First-principles data

Experiment gives CoAs (Pnma) a formation enthalpy of -40.6 kJ/mol (298.15 K). We ran MACE-MPA-0 (machine-learned potential) on modderite (cobalt arsenide) and found that its formation energy is -0.30 eV/atom.
When a 2D sheet of NbWS4 [Pm] (1-layer slab) is calculated with r²SCAN (remark: doubtful: it includes the strain energy of another functional's geometry), the formation energy is -1.05 eV/atom.
When YNi2B2C [I4/mmm] is calculated with GGA-PBE, the formation energy is -0.54 eV/atom.
When Sc5AlN6 [C2/m] is calculated with GGA-PBE, the formation energy is -1.75 eV/atom.
We ran PET-MAD-S 1.6 (machine-learned potential) on ordered Al0.75Ga0.25F3 [Im-3m] and found that its formation energy is -3.62 eV/atom.
We ran GGA-PBEsol on Ca4I5Br3 [Cm] and found that its formation energy is -1.93 eV/atom.
When PbGeSSe [Pmn21] is calculated with revTPSS (remark: doubtful: it includes the strain energy of another functional's geometry), the formation energy is -0.38 eV/atom.
When a 2D sheet of MgSn2O3 [Cmme] (1-layer slab) is calculated with r²SCAN+D3(BJ), the formation energy is -1.66 eV/atom.
We ran MACE-MPA-0 (machine-learned potential) on Al3PAs2 [Imm2] and found that its formation energy is -0.54 eV/atom.
As measured, CaCO3 (R-3c) has a formation enthalpy of -288.4 kcal/mol, or -2.501 eV/atom (298 K, from sum of reaction enthalpies). We ran LDA on calcite (calcium carbonate) and found that its formation energy is -2.59 eV/atom.
We ran GGA-PBEsol on ordered Mg0.25Zn0.75O [Cm] and found that its formation energy is -1.78 eV/atom.
We ran MACE-MPA-0 (machine-learned potential) on TaSn2GeO8 [I-42m] and found that its formation energy is -2.01 eV/atom.